{"compound": "gas-phase dissociative ionization e⁻ + GaMe3(OMe2) → GaMe2(OMe2)⁺ + CH3 + 2 e⁻", "method": "PBE0-D3(BJ)//ωB97X-D3(BJ)", "remark": "not checked against measurements", "thermodynamic energy threshold E_thr at 0 K [eV]": 8.09}
{"compound": "the gas-phase ion-pair formation e⁻ + Ru(CO)(PF3) → Ru(CO)⁺ + PF3⁻ + e⁻", "method": "PBE0-D3(BJ)//ωB97X-D3(BJ)", "remark": "not checked against measurements; a ground state's spin is unsure", "thermodynamic energy threshold E_thr at 0 K [eV]": 9.47}
{"compound": "dissociative electron capture by gaseous GaFCl2 to give GaFCl⁻ and atomic chlorine", "method": "CCSD(T)//ωB97X-D3(BJ)", "remark": "not checked against measurements", "thermodynamic energy threshold E_thr at 0 K [eV]": 1.15}
{"compound": "gas-phase dissociative ionization e⁻ + Ti(OiPr) → Ti + OiPr⁺ (rearranged) + 2 e⁻", "method": "ωB97M-V//ωB97X-D3(BJ)", "remark": "not checked against measurements; a ground state's spin is unsure", "thermodynamic energy threshold E_thr at 0 K [eV]": 9.43}
{"compound": "gas-phase dissociative ionization e⁻ + SnMe2F → SnMeF + CH3⁺ + 2 e⁻", "method": "CCSD(T)//ωB97X-D3(BJ)", "remark": "not checked against measurements", "thermodynamic energy threshold E_thr at 0 K [eV]": 11.08}
{"compound": "gas-phase electron-impact dissociative ionization CF3CHFCHF2 + e⁻ → F⁺ + CHF2CHCF3 + 2e⁻", "system": "parent molecule: 1,1,1,2,3,3-hexafluoropropane", "method": "r²SCAN-D4//ωB97X-D3(BJ)", "thermodynamic energy threshold E_thr at 0 K [eV]": 22.02}
{"compound": "the gas-phase dissociative ionization e⁻ + ZrI2 → ZrI + I⁺ + 2 e⁻", "method": "ωB97M-V//ωB97X-D3(BJ)", "remark": "not checked against measurements; includes a large, rough spin-orbit shift; a ground state's spin is unsure", "thermodynamic energy threshold E_thr at 0 K [eV]": 14.12}
{"compound": "gas-phase ion-pair formation e⁻ + Nb(NtBu)H2 → Nb(NtBu)H⁺ + H⁻ + e⁻", "method": "B2GP-PLYP-D3(BJ)//ωB97X-D3(BJ)", "remark": "not checked against measurements", "thermodynamic energy threshold E_thr at 0 K [eV]": 8.90}
{"compound": "gas-phase dissociative attachment (e + B(SH)2 → SH + B(SH)⁻)", "method": "PBE0-D3(BJ)//ωB97X-D3(BJ)", "remark": "not checked against measurements", "thermodynamic energy threshold E_thr at 0 K [eV]": 3.11}
{"compound": "gas-phase dissociative electron attachment e⁻ + MoMeF2 → MoF2⁻ + CH3", "method": "CCSD(T)//ωB97X-D3(BJ)", "remark": "not checked against measurements; a ground state's spin is unsure", "thermodynamic energy threshold E_thr at 0 K [eV]": 1.18}
{"compound": "the gas-phase dissociative electron attachment e⁻ + hfac → CF3C(O)CHCO⁻ + CF3", "system": "parent molecule: the neutral radical of the hexafluoroacetylacetonato ligand", "method": "B2GP-PLYP-D3(BJ)//ωB97X-D3(BJ)", "remark": "not checked against measurements", "thermodynamic energy threshold E_thr at 0 K [eV]": -0.48}
{"compound": "gas-phase dissociative ionization e⁻ + ZrMeCl → ZrCl⁺ + CH3 + 2 e⁻", "method": "CCSD(T)//ωB97X-D3(BJ)", "remark": "not checked against measurements; a ground state's spin is unsure", "thermodynamic energy threshold E_thr at 0 K [eV]": 9.65}
{"compound": "gas-phase dissociative electron attachment e⁻ + Ag(dmae) → Ag + dmae⁻", "system": "dmae: 2-dimethylaminoethoxo", "method": "PBE0-D3(BJ)//ωB97X-D3(BJ)", "remark": "not checked against measurements", "thermodynamic energy threshold E_thr at 0 K [eV]": 0.32}
{"compound": "gas-phase dissociative ionization e⁻ + RhMeCl → RhCl + CH3⁺ + 2 e⁻", "method": "ωB97M-V//ωB97X-D3(BJ)", "remark": "not checked against measurements", "thermodynamic energy threshold E_thr at 0 K [eV]": 11.79}
{"compound": "dissociative electron capture by gaseous CHI3 to give CHI2⁻ and atomic iodine", "method": "B2GP-PLYP-D3(BJ)//ωB97X-D3(BJ)", "remark": "not checked against measurements", "thermodynamic energy threshold E_thr at 0 K [eV]": 0.10}
{"compound": "gas-phase ion-pair formation e⁻ + NMe2Pr → CH2NMe2⁺ + C2H5⁻ + e⁻", "system": "parent molecule: N,N-dimethylpropylamine", "method": "PBE0-D3(BJ)//ωB97X-D3(BJ)", "remark": "not checked against measurements", "thermodynamic energy threshold E_thr at 0 K [eV]": 9.21}
{"compound": "gas-phase dissociative ionization e⁻ + SnCl2(OtBu) → SnCl(OtBu) + Cl⁺ + 2 e⁻", "method": "r²SCAN-D4//ωB97X-D3(BJ)", "remark": "not checked against measurements", "thermodynamic energy threshold E_thr at 0 K [eV]": 15.09}
{"compound": "gas-phase dissociative electron attachment e⁻ + BMe2(NHMe) → BMe2⁻ + NHMe", "method": "ωB97M-V//ωB97X-D3(BJ)", "remark": "not checked against measurements", "thermodynamic energy threshold E_thr at 0 K [eV]": 5.56}
{"compound": "reaction TaCl4(OAc)(g) + e⁻ → TaCl3(OAc)⁺(g) + Cl(g) + 2e⁻", "method": "ωB97M-V//ωB97X-D3(BJ)", "remark": "not checked against measurements", "thermodynamic energy threshold E_thr at 0 K [eV]": 10.59}
{"compound": "the gas-phase dissociative ionization e⁻ + Ni(iPr-amd) → Ni + iPr-amd⁺ (rearranged) + 2 e⁻", "system": "iPr-amd: N,N'-diisopropylacetamidinato", "method": "B2GP-PLYP-D3(BJ)//ωB97X-D3(BJ)", "remark": "not checked against measurements", "thermodynamic energy threshold E_thr at 0 K [eV]": 8.83}
{"compound": "H⁻ production by DEA to gas-phase HOF with OF as the neutral fragment", "method": "CCSD(T)//ωB97X-D3(BJ)", "remark": "not checked against measurements", "thermodynamic energy threshold E_thr at 0 K [eV]": 3.50}
{"compound": "gas-phase electron-impact dissociative ionization Si5H12 + e⁻ → SiH3⁺ + Si(SiH3)3 + 2e⁻", "method": "CCSD(T)//ωB97X-D3(BJ)", "remark": "not checked against measurements", "thermodynamic energy threshold E_thr at 0 K [eV]": 11.22}
{"compound": "gas-phase dissociative electron attachment e⁻ + FeCpH(CO)2 → FeCp(CO)2 + H⁻", "method": "r²SCAN-D4//ωB97X-D3(BJ)", "remark": "not checked against measurements", "thermodynamic energy threshold E_thr at 0 K [eV]": 2.01}
{"compound": "gas-phase dissociative ionization e⁻ + GaMe(O2CH) → Ga(O2CH)⁺ + CH3 + 2 e⁻", "method": "CCSD(T)//ωB97X-D3(BJ)", "remark": "not checked against measurements", "thermodynamic energy threshold E_thr at 0 K [eV]": 10.38}